First-principles data

1. (0 1 0) double perovskite OsScCa₂O₆ surface, film 8.4 angstroms in thickness: hybrid DFT (HSE06) (remark: not the ground state) largest spin moment on one atom 1.662 μB
2. cubic Y₂O₃, W_Y center (site 2 of 2), substitution level 1/16: vdW-DF-cx (remark: doubtful: differences from other cells or methods may come from unequal k-meshes, smearings or other settings) largest spin moment on one atom 2.091 μB
3. WMnN₂ (P6₃/mmc, hexagonal): HSE03 largest spin moment on one atom 4.066 μB
4. RhRb₄O₄ (C2/m, monoclinic): hybrid DFT (HSE06) largest spin moment on one atom 1.711 μB, median energy of the optical transitions 7.752 eV
5. Fr2MoOCl5 (I4mm): SOGGA largest spin moment on one atom 0.810 μB
6. MgVI4 (R-3m): EV93 largest spin moment on one atom 2.669 μB
7. Fe₂K₂Rb₄O₅ (Cm, monoclinic): SOGGA largest spin moment on one atom 3.218 μB
8. Ca₂SrTe₃ (P-3m1, trigonal), P_Te center (next to 6 Ca), 8.33% P substitution: DFT (r2SCAN) (remark: doubtful: differences from other cells or methods may come from unequal k-meshes, smearings or other settings) largest spin moment on one atom 0.608 μB